First-principles data

WMoAl2 [P4mm] was studied in PBEsol+DMFT, where its largest lasting magnetic moment of any d shell in the paramagnetic regime equals 0.096 μ_B, its maximum equal-time d-shell moment equals 1.713 μ_B and its effective mass enhancement equals 1.040.
Within r2SCAN+SOC, TaNb2Mo3 [Pmma] (remark: doubtful: it includes the strain energy of another functional's geometry) is found to have a formation enthalpy of -0.09 eV per atom.